Relaxed structures from a DFT study of Be on Si's site at the C core of the basal 90° Shockley partial in SiC (P63mc)

They can include metastable forms and reference structures, such as a clean host or a free molecule. Learned potentials proposed many of the starting structures, and made any amorphous part.

The defect in the dipole's cell (BeC448Si447, charge -2), relaxed in r2SCAN:
896
Lattice="19.5527 -20.1928 -1.5565 17.7566 20.1928 1.5522 0 0 12.3107" pbc="T T T"
C 8.888 -5.513 -0.057
C 17.579 -17.965 -0.014
Si 19.373 -17.343 -0.01
C 19.455 -15.449 -0.011
Si 15.939 -14.795 -0.011
Si 21.245 -14.825 -0.013
C 15.969 -12.905 -0.011
C 21.283 -12.921 -0.014
Si 14.204 -12.273 -0.011
Si 19.512 -12.288 -0.012
Si 24.854 -12.311 -0.021
C 14.203 -10.402 -0.012
C 19.52 -10.395 -0.012
C 24.865 -10.397 -0.015
Si 12.426 -9.786 -0.013
Si 17.74 -9.764 -0.011
Si 23.083 -9.756 -0.013
Si 28.433 -9.762 -0.017
C 12.409 -7.918 -0.018
C 17.719 -7.873 -0.01
C 23.075 -7.844 -0.01
C 28.442 -7.83 -0.009
Si 8.883 -7.34 -0.032
Si 14.163 -7.276 -0.012
Si 19.486 -7.24 -0.01
Si 24.857 -7.198 -0.009
Si 30.235 -7.206 -0.017
C 14.125 -5.404 -0.009
C 19.435 -5.351 -0.008
C 24.829 -5.286 -0.003
C 30.261 -5.288 -0.021
Si 5.422 -4.807 -0.018
Si 10.625 -4.838 -0.017
Si 15.864 -4.745 -0.007
Si 21.198 -4.706 -0.009
Si 32.083 -4.69 -0.011
Si 26.618 -4.618 0.031
C 10.643 -3.048 -0.002
C 5.494 -2.928 -0.017
C 15.77 -2.857 -0.001
C 21.085 -2.811 -0.011
C 32.164 -2.784 -0.016
Si 13.969 -2.258 0
Si 3.807 -2.24 0.011
Si 19.261 -2.198 -0.006
Si 24.64 -2.116 0.012
Si 30.376 -2.108 -0.029
C 13.788 -0.366 0.026
C 19.056 -0.313 -0.003
C 36.011 -0.303 -0.006
C 26.563 -2.684 0.092
C 4.057 -0.345 0.07
Si 5.95 0.232 0.124
Si 11.982 0.221 0.059
Si 27.169 0.536 0.372
Si 9.407 0.133 1.129
C 8.07 -3.054 1.377
Si 25.077 0.534 1.404
C 8.96 2.087 1.407
C 20.232 -17.98 1.532
C 22.12 -15.465 1.528
C 16.806 -15.433 1.527
Si 23.923 -14.854 1.519
Si 18.585 -14.808 1.526
C 13.325 -12.884 1.528
C 18.622 -12.912 1.526
C 23.953 -12.938 1.52
Si 16.855 -12.28 1.526
Si 22.179 -12.296 1.524
C 11.549 -10.414 1.527
C 16.859 -10.398 1.527
C 22.19 -10.394 1.526
C 27.54 -10.407 1.521
Si 9.771 -9.804 1.525
Si 15.081 -9.773 1.527
Si 20.407 -9.762 1.528
Si 25.76 -9.755 1.524
C 9.764 -7.949 1.514
C 15.061 -7.893 1.526
C 20.39 -7.862 1.529
C 25.762 -7.831 1.529
Si 11.523 -7.314 1.526
Si 16.819 -7.254 1.529
Si 22.165 -7.226 1.529
Si 27.549 -7.188 1.534
C 6.254 -5.466 1.519
C 11.504 -5.466 1.53
C 16.77 -5.371 1.531
C 22.118 -5.331 1.531
C 27.557 -5.267 1.547
Si 8.034 -4.852 1.457
Si 13.227 -4.779 1.528
Si 18.521 -4.725 1.531
Si 23.89 -4.676 1.533
Si 29.385 -4.656 1.533
C 2.889 -2.87 1.542
C 13.167 -2.895 1.546
C 18.411 -2.833 1.533
C 23.775 -2.782 1.536
C 29.455 -2.759 1.533
Si 6.419 -2.379 1.517
Si 11.362 -2.328 1.491
Si 16.601 -2.217 1.539
Si 21.935 -2.175 1.532
Si 33.12 -2.174 1.527
C 21.692 -0.293 1.53
C 33.361 -0.281 1.501
Si 19.89 0.327 1.539
Si 35.164 0.336 1.524
Si 29.927 0.394 1.524
C 3.353 2.195 1.55
C 14.38 2.178 1.548
C 19.724 2.22 1.541
Si 10.737 2.738 1.509
Si 5.189 2.791 1.541
Si 16.147 2.819 1.544
Si 21.466 2.865 1.539
Si 31.858 2.894 1.544
C 5.249 4.698 1.534
C 10.685 4.657 1.528
C 16.067 4.712 1.541
C 21.395 4.748 1.545
C 31.921 4.779 1.543
Si 7.059 5.304 1.506
Si 12.464 5.31 1.537
Si 17.835 5.354 1.542
Si 28.425 5.458 1.549
C 7.077 7.232 1.525
C 12.443 7.226 1.539
C 17.798 7.25 1.543
C 23.118 7.281 1.548
C 28.425 7.319 1.543
Si 10.654 7.852 1.536
Si 16.012 7.869 1.542
Si 21.342 7.888 1.545
Si 26.65 7.917 1.549
C 10.658 9.774 1.541
C 16.007 9.765 1.544
C 21.329 9.763 1.543
C 26.643 9.772 1.54
Si 14.23 10.402 1.543
Si 19.56 10.398 1.544
Si 24.868 10.387 1.541
C 24.866 12.246 1.537
C 14.252 12.309 1.547
C 19.573 12.287 1.545
Si 16.043 12.93 1.547
Si 21.353 12.903 1.543
C 16.097 14.824 1.549
C 21.391 14.781 1.545
Si 17.897 15.45 1.55
Si 27.661 -2.093 1.608
C 11.163 -0.43 1.583
C 1.345 -0.316 1.551
C 16.392 -0.331 1.557
Si 3.16 0.299 1.566
Si 14.562 0.28 1.579
C 30.083 2.287 1.558
C 24.91 2.385 1.552
Si 26.661 2.991 1.603
C 26.664 4.844 1.574
Si 23.146 5.404 1.551
C 18.005 17.346 1.556
Si 16.26 17.994 1.552
C 28.156 -0.24 1.738
C 6.749 -0.526 1.754
C 8.283 -0.526 2.456
Si 8.797 -2.381 2.87
Si 8.884 -7.335 3.047
C 8.88 -5.491 3.027
Si 10.613 -4.827 3.046
Si 24.681 -2.12 3.044
C 24.41 -0.238 3.001
C 30.82 -0.249 3.015
Si 22.551 0.359 3.049
Si 7.95 2.706 2.958
C 7.953 4.642 3.024
C 17.575 -17.964 3.066
Si 19.369 -17.342 3.069
C 19.452 -15.448 3.066
Si 15.95 -14.782 3.067
Si 21.243 -14.824 3.065
C 15.976 -12.898 3.067
C 21.281 -12.92 3.063
Si 14.207 -12.275 3.068
Si 19.511 -12.288 3.066
Si 24.856 -12.313 3.056
C 14.206 -10.405 3.067
C 19.519 -10.396 3.067
C 24.866 -10.398 3.063
Si 12.429 -9.791 3.065
Si 17.739 -9.765 3.067
Si 23.084 -9.757 3.065
Si 28.433 -9.761 3.063
C 12.416 -7.928 3.06
C 17.718 -7.874 3.068
C 23.076 -7.845 3.067
C 28.442 -7.829 3.073
Si 14.167 -7.279 3.063
Si 19.485 -7.241 3.068
Si 24.858 -7.2 3.068
Si 30.235 -7.206 3.075
C 14.131 -5.407 3.064
C 19.433 -5.352 3.07
C 24.831 -5.289 3.069
C 30.263 -5.288 3.084
Si 5.418 -4.811 3.062
Si 15.866 -4.744 3.07
Si 21.196 -4.708 3.07
Si 32.09 -4.697 3.075
Si 26.621 -4.621 3.075
C 5.491 -2.937 3.074
C 10.576 -2.939 3.057
C 15.771 -2.853 3.079
C 21.079 -2.816 3.07
C 32.183 -2.802 3.079
C 26.572 -2.688 3.079
Si 3.794 -2.25 3.081
Si 13.97 -2.249 3.08
Si 19.258 -2.199 3.073
Si 30.414 -2.112 3.07
C 13.7 -0.365 3.138
C 3.973 -0.349 3.11
C 19.046 -0.315 3.072
C 36.001 -0.302 3.075
Si 5.776 0.23 3.14
Si 0.509 0.32 3.093
Si 17.242 0.31 3.084
Si 32.565 0.36 3.052
C 6.069 2.13 3.065
C 11.66 2.118 3.082
C 17.069 2.204 3.08
C 22.353 2.246 3.081
C 32.71 2.254 3.077
C 27.526 2.375 3.149
Si 2.492 2.828 3.091
Si 13.445 2.776 3.086
Si 18.821 2.842 3.078
Si 24.069 2.929 3.101
Si 34.487 2.87 3.076
Si 29.277 2.998 3.093
C 13.375 4.681 3.078
C 18.74 4.73 3.08
C 24.03 4.799 3.101
C 29.3 4.849 3.083
Si 9.757 5.273 3.061
Si 15.153 5.332 3.081
Si 20.499 5.374 3.082
Si 25.782 5.445 3.108
Si 31.07 5.437 3.082
C 9.757 7.209 3.073
C 15.121 7.239 3.081
C 20.463 7.261 3.083
C 25.769 7.308 3.092
Si 7.978 7.861 3.067
Si 13.332 7.858 3.08
Si 18.683 7.879 3.082
Si 23.994 7.905 3.087
Si 29.309 7.92 3.083
C 13.332 9.768 3.082
C 18.673 9.765 3.082
C 23.983 9.767 3.081
Si 11.553 10.418 3.08
Si 16.9 10.4 3.082
Si 22.212 10.392 3.082
C 11.569 12.344 3.085
C 16.92 12.298 3.085
C 22.216 12.266 3.082
Si 18.704 12.92 3.085
Si 23.993 12.874 3.074
Si 13.368 12.951 3.084
C 18.755 14.808 3.088
C 13.412 14.852 3.085
Si 20.547 15.43 3.085
Si 15.225 15.467 3.088
C 15.328 17.366 3.089
Si 18.918 17.979 3.095
Si 11.809 0.21 3.173
Si 27.876 0.563 3.444
Si 8.348 0.199 4.272
C 8.065 -3.005 4.502
Si 29.97 0.539 4.473
C 8.798 2.081 4.498
C 20.23 -17.978 4.606
C 22.119 -15.463 4.602
C 16.804 -15.435 4.606
Si 23.921 -14.852 4.594
Si 18.585 -14.81 4.606
C 13.322 -12.891 4.607
C 18.622 -12.913 4.605
C 23.952 -12.937 4.595
Si 16.856 -12.28 4.607
Si 22.179 -12.296 4.601
C 11.549 -10.413 4.604
C 16.859 -10.398 4.607
C 22.19 -10.394 4.604
C 27.539 -10.408 4.598
Si 9.772 -9.806 4.601
Si 15.081 -9.772 4.605
Si 20.408 -9.761 4.605
Si 25.76 -9.754 4.602
C 9.766 -7.95 4.588
C 15.061 -7.891 4.605
C 20.392 -7.86 4.607
C 25.76 -7.829 4.607
Si 11.525 -7.318 4.59
Si 16.819 -7.254 4.606
Si 22.168 -7.223 4.607
Si 27.544 -7.179 4.612
C 6.259 -5.462 4.599
C 11.507 -5.459 4.584
C 16.771 -5.371 4.609
C 22.125 -5.325 4.608
C 27.534 -5.243 4.625
Si 8.027 -4.861 4.556
Si 13.242 -4.795 4.603
Si 18.521 -4.726 4.609
Si 23.901 -4.669 4.606
Si 29.339 -4.605 4.609
C 2.889 -2.864 4.623
C 13.182 -2.917 4.613
C 18.411 -2.834 4.613
C 23.809 -2.766 4.599
C 29.337 -2.63 4.605
Si 11.406 -2.367 4.617
Si 6.385 -2.305 4.604
Si 16.606 -2.217 4.616
Si 21.947 -2.173 4.602
Si 33.13 -2.175 4.609
C 1.359 -0.316 4.641
C 16.406 -0.331 4.623
C 21.693 -0.293 4.579
C 33.361 -0.282 4.607
Si 14.589 0.284 4.637
Si 19.889 0.327 4.601
Si 35.162 0.337 4.617
Si 25.117 0.386 4.6
C 3.368 2.189 4.633
C 14.397 2.181 4.62
C 19.719 2.22 4.616
C 24.957 2.283 4.633
C 30.141 2.389 4.622
Si 10.68 2.676 4.593
Si 5.208 2.776 4.624
Si 16.156 2.822 4.619
Si 21.46 2.865 4.617
Si 31.892 2.936 4.618
C 10.654 4.62 4.607
C 5.256 4.688 4.613
C 16.071 4.714 4.618
C 21.392 4.75 4.621
C 26.662 4.831 4.65
C 31.94 4.807 4.619
Si 7.066 5.29 4.583
Si 12.449 5.292 4.614
Si 17.838 5.356 4.619
Si 23.139 5.417 4.628
Si 28.425 5.447 4.632
C 7.079 7.224 4.602
C 12.435 7.216 4.617
C 17.799 7.251 4.621
C 23.114 7.288 4.625
C 28.426 7.313 4.624
Si 10.651 7.852 4.612
Si 16.013 7.87 4.619
Si 21.339 7.891 4.623
Si 26.651 7.916 4.627
C 10.658 9.774 4.618
C 16.007 9.766 4.621
C 21.327 9.765 4.621
C 26.643 9.77 4.618
Si 14.23 10.404 4.62
Si 19.559 10.398 4.622
Si 24.869 10.387 4.619
C 14.252 12.312 4.623
C 19.572 12.286 4.623
C 24.867 12.251 4.614
Si 16.043 12.931 4.624
Si 21.351 12.902 4.62
C 16.096 14.825 4.626
C 21.389 14.779 4.624
Si 17.897 15.452 4.627
C 18.004 17.35 4.633
Si 16.257 17.994 4.63
Si 27.379 -2.064 4.674
C 6.597 -0.404 4.685
Si 3.187 0.295 4.666
Si 26.668 2.972 4.676
C 11.026 -0.534 4.831
C 26.893 -0.234 4.799
C 9.485 -0.553 5.511
Si 8.973 -2.388 5.975
C 17.579 -17.965 6.141
Si 19.373 -17.343 6.146
C 19.455 -15.449 6.144
Si 15.939 -14.795 6.144
Si 21.245 -14.825 6.143
C 15.97 -12.905 6.144
C 21.283 -12.92 6.141
Si 14.204 -12.273 6.144
Si 19.512 -12.288 6.143
Si 24.853 -12.311 6.134
C 14.204 -10.403 6.144
C 19.52 -10.395 6.144
C 24.865 -10.396 6.14
Si 12.426 -9.787 6.143
Si 17.74 -9.764 6.144
Si 23.083 -9.756 6.143
Si 28.433 -9.761 6.138
C 12.411 -7.918 6.138
C 17.719 -7.873 6.145
C 23.075 -7.844 6.145
C 28.442 -7.83 6.146
Si 8.885 -7.347 6.124
Si 14.167 -7.279 6.144
Si 19.486 -7.24 6.146
Si 24.857 -7.198 6.146
Si 30.235 -7.206 6.138
C 8.89 -5.504 6.098
C 14.129 -5.405 6.147
C 19.435 -5.351 6.147
C 30.261 -5.288 6.135
Si 10.643 -4.882 6.138
Si 5.418 -4.807 6.138
Si 15.869 -4.747 6.149
Si 21.198 -4.706 6.146
Si 32.083 -4.69 6.144
C 10.656 -3.053 6.146
C 5.493 -2.924 6.14
C 21.086 -2.811 6.144
C 32.163 -2.784 6.139
Si 19.262 -2.198 6.149
Si 30.376 -2.108 6.127
C 24.232 -0.262 6.104
C 36.011 -0.303 6.15
C 30.642 -0.217 6.08
Si 22.487 0.35 6.129
Si 32.498 0.371 6.125
C 11.689 2.123 6.137
Si 7.958 2.716 6.085
C 7.957 4.647 6.122
Si 9.758 5.279 6.141
Si 7.978 7.862 6.144
C 24.829 -5.285 6.152
Si 26.618 -4.618 6.186
C 15.774 -2.857 6.155
C 26.564 -2.684 6.247
Si 13.981 -2.255 6.157
Si 3.797 -2.239 6.167
Si 24.64 -2.116 6.167
C 13.786 -0.365 6.18
C 4.056 -0.345 6.225
C 19.057 -0.312 6.152
Si 11.986 0.224 6.223
Si 0.504 0.321 6.167
Si 17.238 0.31 6.164
C 6.1 2.14 6.18
C 17.067 2.204 6.161
C 22.345 2.245 6.152
C 32.698 2.256 6.155
C 27.514 2.352 6.228
Si 2.489 2.831 6.165
Si 13.461 2.791 6.15
Si 18.821 2.84 6.158
Si 24.064 2.933 6.155
Si 29.268 2.947 6.176
Si 34.483 2.867 6.158
C 13.381 4.689 6.154
C 18.74 4.729 6.159
C 24.027 4.801 6.159
C 29.293 4.818 6.169
Si 15.157 5.337 6.155
Si 20.499 5.373 6.161
Si 25.781 5.442 6.182
Si 31.063 5.425 6.16
C 9.758 7.213 6.15
C 15.123 7.241 6.157
C 20.463 7.261 6.161
C 25.769 7.307 6.168
Si 13.333 7.858 6.155
Si 18.683 7.879 6.16
Si 23.994 7.905 6.164
Si 29.309 7.921 6.16
C 13.334 9.766 6.157
C 18.672 9.765 6.161
C 23.983 9.768 6.159
Si 11.556 10.414 6.158
Si 16.9 10.4 6.16
Si 22.213 10.393 6.16
C 11.575 12.333 6.162
C 16.919 12.298 6.162
C 22.218 12.269 6.159
Si 13.371 12.948 6.164
Si 18.703 12.92 6.162
Si 23.995 12.872 6.153
C 13.418 14.848 6.168
C 18.755 14.809 6.165
Si 20.546 15.433 6.164
Si 15.228 15.466 6.167
C 15.335 17.364 6.17
Si 18.918 17.98 6.176
Si 5.943 0.236 6.278
Si 27.169 0.536 6.527
Si 9.406 0.195 7.357
C 8.08 -3.021 7.521
Si 8.037 -4.866 7.624
Si 25.077 0.534 7.559
C 8.968 2.098 7.563
C 20.232 -17.979 7.688
C 22.12 -15.465 7.683
C 16.806 -15.433 7.682
Si 23.923 -14.853 7.675
Si 18.585 -14.808 7.682
C 13.325 -12.884 7.684
C 18.622 -12.912 7.682
C 23.953 -12.938 7.675
Si 16.856 -12.28 7.682
Si 22.179 -12.296 7.68
C 11.548 -10.413 7.683
C 16.859 -10.398 7.682
C 22.19 -10.394 7.682
C 27.539 -10.406 7.677
Si 9.771 -9.803 7.681
Si 15.081 -9.773 7.683
Si 20.407 -9.761 7.683
Si 25.76 -9.755 7.679
C 9.764 -7.945 7.67
C 15.061 -7.893 7.682
C 20.39 -7.862 7.685
C 25.762 -7.831 7.684
Si 11.526 -7.318 7.684
Si 16.819 -7.254 7.685
Si 22.165 -7.225 7.685
Si 27.549 -7.188 7.689
C 6.26 -5.454 7.676
C 11.509 -5.463 7.686
C 16.771 -5.371 7.687
C 22.118 -5.33 7.686
C 27.557 -5.267 7.702
Si 13.236 -4.783 7.687
Si 18.522 -4.725 7.687
Si 23.89 -4.676 7.689
Si 29.385 -4.656 7.688
C 2.888 -2.869 7.698
C 13.169 -2.894 7.695
C 18.412 -2.833 7.689
C 23.775 -2.782 7.691
C 29.455 -2.759 7.689
Si 6.382 -2.36 7.691
Si 11.388 -2.311 7.689
Si 16.604 -2.217 7.697
Si 21.936 -2.175 7.688
Si 33.119 -2.174 7.683
C 11.161 -0.417 7.747
C 1.345 -0.316 7.706
C 16.394 -0.33 7.711
C 21.692 -0.293 7.685
C 33.361 -0.281 7.656
Si 3.16 0.3 7.724
Si 14.567 0.282 7.737
Si 19.89 0.328 7.695
Si 35.164 0.336 7.68
Si 29.927 0.394 7.68
C 3.353 2.195 7.704
C 14.382 2.179 7.702
C 19.724 2.22 7.696
C 30.083 2.287 7.714
C 24.91 2.385 7.707
Si 5.187 2.793 7.697
Si 10.751 2.752 7.668
Si 16.149 2.82 7.699
Si 21.466 2.865 7.695
Si 31.858 2.894 7.699
C 5.248 4.699 7.687
C 10.687 4.662 7.683
C 16.067 4.713 7.697
C 21.395 4.748 7.7
C 26.664 4.844 7.73
C 31.921 4.779 7.699
Si 7.058 5.307 7.66
Si 12.467 5.313 7.693
Si 17.836 5.355 7.697
Si 23.146 5.404 7.707
Si 28.425 5.458 7.704
C 7.076 7.234 7.679
C 12.443 7.228 7.695
C 17.798 7.251 7.698
C 23.118 7.281 7.704
C 28.425 7.32 7.699
Si 10.654 7.852 7.691
Si 16.012 7.869 7.698
Si 21.342 7.889 7.7
Si 26.65 7.917 7.705
C 10.658 9.774 7.696
C 16.007 9.765 7.699
C 21.329 9.765 7.699
C 26.643 9.773 7.696
Si 14.23 10.402 7.699
Si 19.56 10.398 7.699
Si 24.868 10.387 7.697
C 14.252 12.309 7.702
C 19.573 12.287 7.701
C 24.866 12.25 7.693
Si 16.043 12.93 7.702
Si 21.352 12.903 7.699
C 16.097 14.824 7.705
C 21.392 14.782 7.7
Si 17.897 15.451 7.706
C 18.003 17.347 7.712
Si 16.259 17.994 7.708
Si 27.661 -2.093 7.763
Si 26.662 2.991 7.758
C 6.748 -0.52 7.91
C 28.156 -0.24 7.893
C 8.279 -0.526 8.625
Si 8.799 -2.371 9.103
Si 7.943 2.715 9.125
C 17.575 -17.964 9.221
Si 19.369 -17.342 9.224
C 19.452 -15.448 9.222
Si 15.95 -14.781 9.222
Si 21.243 -14.824 9.22
C 15.976 -12.898 9.222
C 21.282 -12.92 9.219
Si 14.207 -12.275 9.224
Si 19.511 -12.288 9.221
Si 24.856 -12.313 9.212
C 14.205 -10.405 9.223
C 19.519 -10.396 9.222
C 24.866 -10.398 9.218
Si 12.429 -9.79 9.222
Si 17.739 -9.765 9.222
Si 23.084 -9.757 9.22
Si 28.433 -9.761 9.219
C 12.416 -7.927 9.217
C 17.718 -7.874 9.223
C 23.076 -7.844 9.223
C 28.442 -7.829 9.229
Si 8.884 -7.328 9.207
Si 14.167 -7.278 9.22
Si 19.485 -7.241 9.224
Si 24.858 -7.2 9.223
Si 30.235 -7.206 9.231
C 8.881 -5.481 9.182
C 14.13 -5.405 9.222
C 19.433 -5.352 9.226
C 24.831 -5.289 9.224
C 30.263 -5.288 9.239
Si 5.423 -4.806 9.231
Si 10.614 -4.821 9.212
Si 15.866 -4.744 9.227
Si 21.196 -4.708 9.225
Si 32.089 -4.697 9.23
Si 26.621 -4.621 9.231
C 5.495 -2.933 9.235
C 10.577 -2.936 9.209
C 15.77 -2.852 9.231
C 21.079 -2.816 9.226
C 32.183 -2.802 9.234
C 26.572 -2.688 9.234
Si 3.797 -2.248 9.239
Si 13.967 -2.248 9.246
Si 19.259 -2.199 9.229
Si 24.681 -2.12 9.2
Si 30.414 -2.112 9.226
C 19.046 -0.315 9.227
C 36.001 -0.302 9.23
C 24.41 -0.238 9.156
C 30.82 -0.249 9.17
Si 0.509 0.32 9.249
Si 17.243 0.31 9.24
Si 22.551 0.359 9.204
Si 32.565 0.36 9.208
C 6.068 2.134 9.219
C 11.662 2.124 9.235
C 17.069 2.205 9.236
C 22.353 2.246 9.236
C 32.71 2.255 9.232
Si 2.492 2.828 9.247
Si 13.446 2.779 9.242
Si 18.821 2.843 9.233
Si 34.487 2.87 9.232
Si 29.277 2.998 9.249
C 7.952 4.649 9.175
C 13.377 4.683 9.234
C 18.74 4.73 9.236
C 29.3 4.849 9.238
Si 9.757 5.276 9.218
Si 15.154 5.334 9.237
Si 20.499 5.374 9.238
Si 31.07 5.437 9.237
C 9.758 7.211 9.228
C 15.122 7.24 9.237
C 20.463 7.262 9.238
C 25.769 7.308 9.247
Si 7.978 7.862 9.223
Si 13.332 7.859 9.236
Si 18.683 7.879 9.237
Si 23.994 7.906 9.242
Si 29.309 7.921 9.238
C 13.332 9.768 9.238
C 18.673 9.765 9.238
C 23.983 9.769 9.237
Si 11.553 10.418 9.236
Si 16.9 10.4 9.238
Si 22.213 10.394 9.238
C 11.569 12.344 9.24
C 16.92 12.298 9.24
C 22.219 12.271 9.237
Si 18.704 12.92 9.24
Si 23.995 12.877 9.233
Si 13.368 12.951 9.239
C 18.756 14.809 9.243
C 13.412 14.852 9.241
Si 20.547 15.431 9.243
Si 15.225 15.467 9.243
C 15.328 17.366 9.244
C 13.707 -0.363 9.289
C 3.975 -0.347 9.265
Si 5.781 0.234 9.308
C 27.526 2.375 9.304
Si 24.069 2.929 9.257
C 24.03 4.799 9.257
Si 25.782 5.445 9.263
Si 18.917 17.979 9.251
Si 11.822 0.213 9.351
Si 27.876 0.563 9.6
Si 8.365 0.194 10.459
Si 29.97 0.539 10.628
C 8.792 2.099 10.648
C 9.764 -7.95 10.742
Si 11.521 -7.31 10.748
C 11.501 -5.459 10.74
Si 8.038 -4.816 10.728
C 8.073 -3.001 10.652
C 21.693 -0.293 10.735
Si 7.066 5.292 10.74
C 20.231 -17.978 10.762
C 22.119 -15.463 10.757
C 16.804 -15.435 10.761
Si 23.922 -14.852 10.75
Si 18.585 -14.81 10.762
C 13.322 -12.891 10.763
C 18.622 -12.913 10.761
C 23.953 -12.937 10.751
Si 16.856 -12.28 10.762
Si 22.179 -12.296 10.757
C 11.549 -10.413 10.76
C 16.858 -10.397 10.762
C 22.19 -10.394 10.759
C 27.538 -10.408 10.754
Si 9.772 -9.804 10.756
Si 15.081 -9.771 10.761
Si 20.408 -9.761 10.76
Si 25.76 -9.754 10.757
C 15.06 -7.891 10.76
C 20.392 -7.86 10.762
C 25.76 -7.829 10.762
Si 16.818 -7.253 10.762
Si 22.168 -7.223 10.762
Si 27.544 -7.179 10.768
C 6.265 -5.461 10.758
C 16.769 -5.371 10.765
C 22.125 -5.325 10.764
C 27.534 -5.243 10.781
Si 13.23 -4.785 10.761
Si 18.52 -4.725 10.765
Si 23.901 -4.669 10.762
Si 29.339 -4.605 10.765
C 2.892 -2.864 10.778
C 13.17 -2.912 10.763
C 18.41 -2.834 10.768
C 23.809 -2.766 10.754
C 29.337 -2.63 10.761
Si 11.362 -2.364 10.816
Si 6.433 -2.309 10.781
Si 16.603 -2.218 10.772
Si 21.947 -2.173 10.758
Si 33.13 -2.175 10.765
Si 27.379 -2.065 10.829
C 6.602 -0.398 10.843
C 1.36 -0.316 10.796
C 16.407 -0.331 10.778
C 33.361 -0.282 10.762
Si 3.189 0.294 10.823
Si 14.589 0.282 10.795
Si 19.888 0.327 10.757
Si 35.162 0.337 10.773
Si 25.117 0.386 10.755
C 3.368 2.189 10.789
C 14.396 2.181 10.776
C 19.719 2.22 10.771
C 24.957 2.283 10.788
C 30.141 2.389 10.777
Si 10.674 2.676 10.751
Si 5.209 2.777 10.782
Si 16.155 2.822 10.775
Si 21.459 2.865 10.772
Si 31.892 2.936 10.773
Si 26.668 2.972 10.831
C 10.654 4.623 10.762
C 5.256 4.689 10.768
C 16.071 4.714 10.774
C 21.392 4.75 10.776
C 26.662 4.831 10.805
C 31.94 4.808 10.774
Si 12.448 5.293 10.77
Si 17.838 5.356 10.775
Si 23.139 5.417 10.783
Si 28.425 5.448 10.787
C 7.079 7.225 10.757
C 12.435 7.217 10.772
C 17.799 7.252 10.776
C 23.114 7.289 10.78
C 28.425 7.313 10.779
Si 10.652 7.853 10.769
Si 16.013 7.87 10.775
Si 21.34 7.892 10.778
Si 26.65 7.916 10.783
C 10.658 9.775 10.773
C 16.007 9.766 10.776
C 21.328 9.767 10.776
C 26.643 9.771 10.773
Si 14.23 10.404 10.776
Si 19.559 10.399 10.777
Si 24.869 10.39 10.775
C 14.252 12.312 10.778
C 19.573 12.287 10.778
C 24.868 12.254 10.77
Si 16.043 12.931 10.779
Si 21.353 12.904 10.778
C 16.096 14.825 10.781
C 21.393 14.781 10.779
Si 17.897 15.452 10.783
C 18.004 17.35 10.788
Si 16.257 17.994 10.785
C 11.041 -0.514 10.968
C 26.893 -0.233 10.955
C 9.526 -0.53 11.637
Be 8.993 -2.398 12.119
C 30.642 -0.217 12.235
Si 7.96 2.715 12.243
C 24.232 -0.262 12.259
Si 0.504 0.321 12.322
Si 17.236 0.309 12.32
Si 22.487 0.35 12.285
Si 32.498 0.371 12.28
C 6.099 2.141 12.336
C 11.687 2.124 12.293
C 17.067 2.204 12.317
C 22.345 2.245 12.307
C 32.698 2.256 12.311
Si 2.489 2.831 12.321
Si 13.455 2.789 12.306
Si 18.821 2.84 12.313
Si 24.064 2.933 12.31
Si 29.268 2.947 12.331
Si 34.483 2.867 12.313
C 7.956 4.65 12.278
C 13.381 4.689 12.309
C 18.74 4.728 12.314
C 24.027 4.801 12.315
C 29.293 4.818 12.324
Si 9.758 5.278 12.298
Si 15.156 5.336 12.311
Si 20.499 5.373 12.316
Si 25.781 5.442 12.337
Si 31.063 5.425 12.315
C 9.758 7.213 12.306
C 15.123 7.24 12.313
C 20.463 7.261 12.316
C 25.769 7.307 12.323
Si 7.978 7.861 12.3
Si 13.333 7.857 12.31
Si 18.683 7.879 12.315
Si 23.994 7.905 12.319
Si 29.309 7.922 12.316
C 13.334 9.766 12.313
C 18.672 9.765 12.316
C 23.984 9.767 12.313
Si 11.555 10.414 12.313
Si 16.9 10.4 12.316
Si 22.214 10.394 12.315
C 11.575 12.333 12.318
C 16.919 12.298 12.318
C 22.219 12.27 12.315
Si 13.371 12.948 12.319
Si 18.704 12.921 12.318
Si 23.999 12.878 12.312
C 13.418 14.848 12.323
C 18.755 14.81 12.32
Si 20.548 15.433 12.321
Si 15.228 15.466 12.322
C 15.335 17.364 12.325
Si 18.92 17.98 12.331
C 27.514 2.352 12.383
